Computed values

zinc oxide (ZnO), S-vacancy pair (S_O–V_O) / PBE0 / binding energy (positive if they attract) (S_O(0) + v_O(+2) → S_O–v_O(+2)): 0.13 eV / binding energy (positive if they attract) (S_O(0) + v_O(0) → S_O–v_O(0)): 0.10 eV
gallium nitride (GaN), Al-Mn pair (Al_Ga–Mn_Ga) / HSE / binding energy (positive if they attract) (Fermi level at the valence band's top): -0.04 eV / binding energy (positive if they attract) (Fermi level at mid-gap): 0.04 eV / binding energy (positive if they attract) (Fermi level at the conduction band's bottom): 0.04 eV / binding energy (positive if they attract) (between neutral defects): 0.04 eV
silicon (Si), B-Te pair (B_Si–Te_Si) / r²SCAN / binding energy (positive if they attract) (B_Si(-1) + Te_Si(+2) → B_Si–Te_Si(+1)): 0.91 eV / binding energy (positive if they attract) (B_Si(-1) + Te_Si(+1) → B_Si–Te_Si(0)): 0.61 eV
ZrSiO4 in I41/amd, La on Zr's site next to N on O's site / HSE (remark: La_Zr–N_O(+5) may not be converged; the host may rearrange around La_Zr–N_O(+5); N_O(+5) can rearrange into a lower defect; N_O(+5) may not be converged; the host may rearrange around N_O(+5)) / binding energy (positive if they attract) (La_Zr(0) + N_O(+5) → La_Zr–N_O(+5)): 1.00 eV
m-zirconium dioxide, La-F pair (La_Zr–Fᵢ) / HSE (remark: La_Zr–F_i(+1) can rearrange into a lower defect; the host may rearrange around La_Zr–F_i(+1); a lower state of La_Zr–F_i(+1) may be missing; F_i(+1) can rearrange into a lower defect; F_i can rearrange into a lower defect) / binding energy (positive if they attract) (La_Zr(0) + F_i(+1) → La_Zr–F_i(+1)): 2.39 eV
β-silicon nitride, Ge-Mg pair (Ge_Si–Mg_Si) / HSE (remark: Ge_Si–Mg_Si(-2) is lower with its parts further apart) / binding energy (positive if they attract) (Ge_Si(0) + Mg_Si(-2) → Ge_Si–Mg_Si(-2)): -0.10 eV
alpha-quartz silica, Al-Hf pair (Al_Si–Hf_Si) / HSE / binding energy (positive if they attract) (Al_Si(0) + Hf_Si(0) → Al_Si–Hf_Si(0)): 0.13 eV / binding energy (positive if they attract) (Al_Si(-1) + Hf_Si(0) → Al_Si–Hf_Si(-1)): -0.17 eV
magnesium oxide (MgO), Na-Ti pair (Na_Mg–Ti_Mg) / PBE0 / binding energy (positive if they attract) (Na_Mg(-1) + Ti_Mg(+2) → Na_Mg–Ti_Mg(+1)): 0.95 eV / binding energy (positive if they attract) (Na_Mg(-1) + Ti_Mg(+1) → Na_Mg–Ti_Mg(0)): 0.52 eV / binding energy (positive if they attract) (Na_Mg(-1) + Ti_Mg(0) → Na_Mg–Ti_Mg(-1)): 0.09 eV
monoclinic HZO (HfZrO₄) in Pc, monoclinic, Sc-Y pair (Sc_Hf–Y_Zr), alloy in an ordered configuration / HSE (remark: the host may rearrange around Sc_Hf–Y_Zr(+2); the host may rearrange around Sc_Hf(+1); the host may rearrange around Y_Zr(+1)) / binding energy (positive if they attract) (Sc_Hf(+1) + Y_Zr(+1) → Sc_Hf–Y_Zr(+2)): 0.91 eV
monoclinic IGZO (InGaZnO₄) in P2/m, monoclinic, F-Li pair (F_O–Li_Zn), alloy in an ordered configuration / PBE0 / binding energy (positive if they attract) (F_O(+1) + Li_Zn(+1) → F_O–Li_Zn(+2)): 0.10 eV / binding energy (positive if they attract) (F_O(+1) + Li_Zn(0) → F_O–Li_Zn(+1)): 0.24 eV / binding energy (positive if they attract) (F_O(+1) + Li_Zn(-1) → F_O–Li_Zn(0)): 0.67 eV
orthorhombic hafnia (HfO₂) in Pca2₁, orthorhombic, Mg-vacancy pair (Mg_Hf–V_O) / HSE (remark: the host may rearrange around Mg_Hf–v_O(+2); the host may rearrange around Mg_Hf(+1)) / binding energy (positive if they attract) (Fermi level at the host's own trapped hole's level): 1.13 eV
α-quartz germania, Al-Al pair (Al_Ge–Al_Ge) / HSE (remark: the host may rearrange around Al_Ge–Al_Ge(+1); a lower state of Al_Ge–Al_Ge(+1) may be missing) / binding energy (positive if they attract) (Al_Ge(0) + Al_Ge(+1) → Al_Ge–Al_Ge(+1)): 1.60 eV
h-boron nitride in P6₃/mmc, hexagonal, N-vacancy pair (N_B–V_B) / PBE0 (remark: v_B can rearrange into a lower defect) / binding energy (positive if they attract) (N_B(+1) + v_B(0) → N_B–v_B(+1)): 2.93 eV / binding energy (positive if they attract) (N_B(+1) + v_B(-1) → N_B–v_B(0)): 2.68 eV / binding energy (positive if they attract) (N_B(0) + v_B(-1) → N_B–v_B(-1)): 1.33 eV / binding energy (positive if they attract) (N_B(0) + v_B(-2) → N_B–v_B(-2)): 1.29 eV
alpha-aluminum oxide, Ca-Cl pair (Ca_Al–Cl_O) / r²SCAN / binding energy (positive if they attract) (Ca_Al(+1) + Cl_O(+1) → Ca_Al–Cl_O(+2)): 0.49 eV / binding energy (positive if they attract) (Ca_Al(0) + Cl_O(+1) → Ca_Al–Cl_O(+1)): 0.85 eV / binding energy (positive if they attract) (Ca_Al(-1) + Cl_O(+1) → Ca_Al–Cl_O(0)): 1.05 eV
4H-silicon carbide, B-Cl pair (B_C–Cl_C) / HSE / binding energy (positive if they attract) (B_C(-1) + Cl_C(+3) → B_C–Cl_C(+2)): 1.46 eV / binding energy (positive if they attract) (B_C(-1) + Cl_C(+2) → B_C–Cl_C(+1)): 1.10 eV / binding energy (positive if they attract) (B_C(-1) + Cl_C(+1) → B_C–Cl_C(0)): 0.81 eV / binding energy (positive if they attract) (B_C(-1) + Cl_C(0) → B_C–Cl_C(-1)): 0.42 eV / binding energy (positive if they attract) (B_C(-1) + Cl_C(-1) → B_C–Cl_C(-2)): 0.13 eV
alpha-tin monoxide, F-Y pair (F_O–Y_Sn) / HSE (remark: F_O–Y_Sn(0) has rearranged away from the named sites) / binding energy (positive if they attract) (F_O(+1) + Y_Sn(+1) + 2 e⁻ → F_O–Y_Sn(0)): 0.77 eV